A Sc$_{i}$ center in elemental silicon-I (lowest formation energy configuration for each q) was studied in HSE, where its lowest eigenvalue of the elastic dipole tensor in charge state +2, with the Fermi level at the VBM (positive for lattice expansion) equals 9.4 eV, its middle principal elastic dipole moment at charge +2, Fermi level at VBM (sign convention: positive expands the crystal) equals 10.0 eV and its most positive principal value of the elastic dipole tensor for charge state +2, Fermi level pinned at the VBM (positive for an expansive defect) equals 10.0 eV.
Within DD-r2SCAN, C on O's site in β-Ga2O3 in C2/m (in its lowest form at each charge) (remark: the supercell may bias an open shell's anisotropy; not checked against measurements) is found to have a lowest eigenvalue of the elastic dipole tensor in charge state -1, with the Fermi level at the VBM (positive for lattice expansion) of 3.0 eV, a middle principal elastic dipole moment at charge -1, Fermi level at VBM (sign convention: positive expands the crystal) of 7.2 eV and a most positive principal value of the elastic dipole tensor for charge state -1, Fermi level pinned at the VBM (positive for an expansive defect) of 11.5 eV.
A P$_{C}$-O$_{i}$ pair in 4H-carborundum in #186 (lowest formation energy configuration for each q) was studied in DD-r2SCAN (remark: not checked against measurements), where its lowest eigenvalue of the elastic dipole tensor in charge state -1, with the Fermi level at the VBM (positive for lattice expansion) equals 29.5 eV, its middle principal elastic dipole moment at charge -1, Fermi level at VBM (sign convention: positive expands the crystal) equals 31.0 eV and its most positive principal value of the elastic dipole tensor for charge state -1, Fermi level pinned at the VBM (positive for an expansive defect) equals 36.3 eV.
A Mg$_{Ti}$-N$_{O}$ pair in anatase (titanium(IV) oxide) (lowest formation energy configuration for each q) was studied in DD-r2SCAN (remark: the supercell may bias an open shell's anisotropy; not checked against measurements), where its lowest principal value of the force dipole tensor at defect charge q = 0 (positive when it dilates the crystal) equals 11.7 eV, its second-largest principal component of the elastic dipole tensor for charge state 0 (positive if the defect expands the lattice) equals 13.7 eV and its highest principal component of the elastic dipole tensor, P$_{max}$ (charge state 0, positive for expansion of the host) equals 22.3 eV.
Ag on Zr's site in monoclinic ZrO2 in P21/c (in its lowest form at each charge) was studied in DD-r2SCAN (remark: not checked against measurements), where its lowest eigenvalue of the elastic dipole tensor in charge state -1, with the Fermi level at the VBM (positive for lattice expansion) equals -1.1 eV, its middle principal elastic dipole moment at charge -1, Fermi level at VBM (sign convention: positive expands the crystal) equals 3.7 eV and its most positive principal value of the elastic dipole tensor for charge state -1, Fermi level pinned at the VBM (positive for an expansive defect) equals 9.8 eV.
Within HSE, a Si$_{Hf}$-V$_{O}$ pair in ferroelectric orthorhombic hafnium(IV) oxide (lowest formation energy configuration for each q) (remark: not checked against measurements) is found to have a lowest principal value of the force dipole tensor at defect charge q = 0 (positive when it dilates the crystal) of -5.1 eV, a second-largest principal component of the elastic dipole tensor for charge state 0 (positive if the defect expands the lattice) of 3.7 eV and a highest principal component of the elastic dipole tensor, P$_{max}$ (charge state 0, positive for expansion of the host) of 4.9 eV.
Hf on Si's site in alpha-quartz SiO2 in P3221 (in its lowest form at each charge) was studied in DD-r2SCAN (remark: not checked against measurements), where its lowest principal value of the force dipole tensor at defect charge q = 0 (positive when it dilates the crystal) equals 0.0 eV, its second-largest principal component of the elastic dipole tensor for charge state 0 (positive if the defect expands the lattice) equals 5.1 eV and its highest principal component of the elastic dipole tensor, P$_{max}$ (charge state 0, positive for expansion of the host) equals 10.3 eV.
An O$_{N}$-V$_{N}$ pair in 2H-aluminium nitride (lowest formation energy configuration for each q) was studied in HSE (remark: the pair may not be bound; not checked against measurements), where its lowest eigenvalue of the elastic dipole tensor in charge state +2, with the Fermi level at the VBM (positive for lattice expansion) equals -7.8 eV, its middle principal elastic dipole moment at charge +2, Fermi level at VBM (sign convention: positive expands the crystal) equals -6.4 eV and its most positive principal value of the elastic dipole tensor for charge state +2, Fermi level pinned at the VBM (positive for an expansive defect) equals 9.2 eV.
A P$_{N}$-H$_{i}$ pair in wurtzite gallium mononitride in #186 (lowest formation energy configuration for each q) was studied in r²SCAN (remark: not checked against measurements), where its lowest eigenvalue of the elastic dipole tensor in charge state +1, with the Fermi level at the VBM (positive for lattice expansion) equals 20.6 eV, its middle principal elastic dipole moment at charge +1, Fermi level at VBM (sign convention: positive expands the crystal) equals 25.2 eV and its most positive principal value of the elastic dipole tensor for charge state +1, Fermi level pinned at the VBM (positive for an expansive defect) equals 30.3 eV.
Within DD-r2SCAN, a N$_{O}$-V$_{O}$ pair in alpha-aluminum(III) oxide in #167 (in the energetically most favorable arrangement on its migration route) (remark: a rival form or path lies close; not checked against measurements) is found to have a lowest eigenvalue of the elastic dipole tensor in charge state -1, with the Fermi level at the VBM (positive for lattice expansion) of -2.8 eV, a middle principal elastic dipole moment at charge -1, Fermi level at VBM (sign convention: positive expands the crystal) of 3.6 eV and a most positive principal value of the elastic dipole tensor for charge state -1, Fermi level pinned at the VBM (positive for an expansive defect) of 9.0 eV.
A Mn$_{i}$ center in beta-trisilicon tetranitride (in the energetically most favorable arrangement on its migration route) was studied in GGA-PBEsol (remark: the supercell may bias an open shell's anisotropy; not checked against measurements), where its lowest principal value of the force dipole tensor at defect charge q = 0 (positive when it dilates the crystal) equals -0.6 eV, its second-largest principal component of the elastic dipole tensor for charge state 0 (positive if the defect expands the lattice) equals -0.6 eV and its highest principal component of the elastic dipole tensor, P$_{max}$ (charge state 0, positive for expansion of the host) equals 12.2 eV.
A N$_{i}$ center in c-boron nitride (lowest formation energy configuration for each q) was studied in HSE (remark: not checked against measurements), where its lowest principal value of the force dipole tensor at defect charge q = 0 (positive when it dilates the crystal) equals 11.3 eV, its second-largest principal component of the elastic dipole tensor for charge state 0 (positive if the defect expands the lattice) equals 23.1 eV and its highest principal component of the elastic dipole tensor, P$_{max}$ (charge state 0, positive for expansion of the host) equals 44.9 eV.
Within r²SCAN, a H$_{i}$-H$_{i}$ pair in ordered Hf$_{0.5}$Zr$_{0.5}$O$_2$ in #7 (ordered phase of the alloy, minimum-energy defect configuration at each q) (remark: the pair may not be bound; not checked against measurements) is found to have a lowest eigenvalue of the elastic dipole tensor in charge state +2, with the Fermi level at the VBM (positive for lattice expansion) of -0.8 eV, a middle principal elastic dipole moment at charge +2, Fermi level at VBM (sign convention: positive expands the crystal) of 8.2 eV and a most positive principal value of the elastic dipole tensor for charge state +2, Fermi level pinned at the VBM (positive for an expansive defect) of 8.9 eV.
A vacancy of Ti in alpha-Ti in P63/mmc was studied in RPBE (remark: the same calculation in PBEsol missed its lab check), where its lowest eigenvalue of the elastic dipole tensor (positive for lattice expansion) equals -5.4 eV, its P$_2$, elastic dipole tensor eigenvalue with P$_1$ ≤ P$_2$ ≤ P$_3$ (positive for expansion) equals -3.8 eV and its elastic dipole tensor, max. principal value (> 0 for expansion) equals -3.8 eV.
Within HSE, a Co$_{In}$ center in bixbyite diindium trioxide in #206 (lowest formation energy configuration for each q) (remark: the supercell may bias an open shell's anisotropy; not checked against measurements) is found to have a lowest eigenvalue of the elastic dipole tensor in charge state -1, with the Fermi level at the VBM (positive for lattice expansion) of -3.7 eV, a middle principal elastic dipole moment at charge -1, Fermi level at VBM (sign convention: positive expands the crystal) of -3.4 eV and a most positive principal value of the elastic dipole tensor for charge state -1, Fermi level pinned at the VBM (positive for an expansive defect) of -3.4 eV.
An Ag$_{Ge}$ center in rutile germanium(IV) oxide (lowest formation energy configuration for each q) was studied in r²SCAN (remark: the supercell may bias an open shell's anisotropy; not checked against measurements), where its lowest principal value of the force dipole tensor at defect charge q = 0 (positive when it dilates the crystal) equals 8.7 eV, its second-largest principal component of the elastic dipole tensor for charge state 0 (positive if the defect expands the lattice) equals 13.7 eV and its highest principal component of the elastic dipole tensor, P$_{max}$ (charge state 0, positive for expansion of the host) equals 16.3 eV.